Simulation summary

Compound  Space group  Case  Method  Remark  Result
monoclinic Ag1 Co3 Sn3  Cm, no. 8  -  DFT (PBEsol)  -  V/N 16.5 A^3/atom
Ag3Zn2F7  I4/mmm  at 4 GPa  r2SCAN meta-GGA  -  directionally averaged hole effective mass (harmonic mean) 3.786 m0
tetragonal Cd2 Mg1 S2 Se1  I4mm, no. 107  -  DFT (PBEsol)  -  formation energy -0.79 eV/atom
tetragonal C2 Co1 U2  I4/mmm, no. 139  -  MACE-MPA-0 (machine-learned potential)  without LO-TO splitting  top zone-centre optical mode 551 cm^-1
monoclinic Al3 Ga1 In1 Sb5  Cm, no. 8  -  PET-OMat-S+D3(BJ) (machine-learned potential)  -  elastic-constant Debye temperature TD 245.4 K
monoclinic In5 Te6  C2/m, no. 12  -  DFT-LDA  -  N(E) within ~0.4 eV of EF 0.296 states/eV per atom
tetragonal Al4 Co5  I4/mmm, no. 139  (001) in-plane biaxial strain of -4.5%  DFT-LDA  -  magnetic moment 0.27 Bohr magnetons per atom
In4Al2N3Sb3  P3m1  at 0.5 GPa  rev-vdW-DF2  -  N(E) within ~0.4 eV of EF 0.364 states/eV per atom
monoclinic In2 Pd4 Sb1 Sn1  Pm, no. 6  -  MACE-MPA-0 (machine-learned potential)  doubtful: it relaxed to a cell whose proportions differ from the given one's by over 8%  formation energy -0.50 eV/atom
wurtzite AlN  P63mc  +1.5% shear strain between [1-100] and [11-20]  HSE06 hybrid DFT  -  mean distance to the closest neighbouring atom 1.883 Å; distance from nitrogen to the closest atom in its first coordination shell 1.883 Å; maximum first-shell N–neighbour separation r_max 1.898 Å
monoclinic Al5 Rh2 Ti1  P2/m, no. 10  -  HSE06 hybrid DFT  -  elastic-constant Debye temperature TD 480.4 K
tetragonal Rh4 Ru5  I4/mmm, no. 139  -  r2SCAN meta-GGA  -  formation energy 0.04 eV/atom